Crystal  Symmetry  Theory  Remark  Result
La3SbP2  Immm  r²SCAN+rVV10  metallic, and in good metals electrons carry most of the heat  K/G 1.65; longitudinal sound velocity 4.74 km/s; S-wave velocity VS 2.75 km/s; Debye-averaged speed of sound 3.05 km/s; Debye temperature (ΘD) 292 K; minimal lattice thermal conductivity (k_min) 0.59 W/m-K
ScZr5Ru4  P4/mmm  DFT-r2SCAN  -  volume per atom 19 Å3/atom
La2FeAl  Cm  DFT-r2SCAN  -  magnetization M 0.3 Bohr magnetons per atom
CaMg2In8  C2/m  DFT-r2SCAN  -  volume per atom 25 Å3/atom
Cs2NaGdAt6  Fm-3m  r²SCAN+rVV10 shifted to the HSE06 gap  -  refractive index n (λ → ∞) 1.95; ε∞ 3.79; index of refraction at 589 nm 2.01; V-number 19; direct-transition absorption onset at α = 1 × 10⁴ cm⁻¹ 3.53 eV; computed absorption onset energy minus bandgap 0.08 eV
Fe6RhPt  P4/mmm  DFT-r2SCAN  -  E_form -0.2 eV atom⁻¹
NaSn(C2O4)F·H2O  P-1  r²SCAN+rVV10  -  E_form -1.5 eV atom⁻¹
NaLiMnO3  C2/m  r²SCAN+U  -  E_form -2.1 eV atom⁻¹
Cr3Rh3Ir2  Immm  DFT-r2SCAN  -  per-atom electron population of the occupied Cr(3d) states 4.9; centre of gravity of the occupied Cr 3d states with respect to the Fermi energy -2.10 eV; per-atom electron population of the occupied Rh(4d) states 8.2; centre of gravity of the occupied Rh 4d states with respect to the Fermi energy -2.96 eV; per-atom electron population of the occupied Ir(5d) states 7.9; centre of gravity of the occupied Ir 5d states with respect to the Fermi energy -3.60 eV
ordered Hf0.5Zr0.5Bi2  P2/m  r²SCAN+rVV10  -  hafnium electric field gradient (Vzz) 5.76 ×10²¹ V/m²; electric field gradient asymmetry η at the hafnium nucleus 0.03; magnitude of CQ(Hf) 469 MHz; highest pure quadrupole resonance frequency of hafnium 101 MHz; zirconium electric field gradient (Vzz) 1.98 ×10²¹ V/m²; electric field gradient asymmetry η at the zirconium nucleus 0.01
Li2SiSeS2  Cmc21  r²SCAN shifted to the HSE06 gap  -  refractive index for 589 nm light polarised parallel to the a-axis 2.15; b-axis refractive index at 589 nm 2.16; RI at 589 nm (along c) 2.24
LaY3Te4  Cmmm  r²SCAN+rVV10  -  per-atom electron population of the occupied La(5d) states 2.3; per-atom electron population of the occupied La(4f) states 0.2; centre of gravity of the occupied La 4f states with respect to the Fermi energy -1.93 eV; per-atom electron population of the occupied Y(4d) states 2.2; per-atom electron population of the occupied Te(5s) states 1.6; centre of gravity of the occupied Te 5s states with respect to the Fermi energy -12.81 eV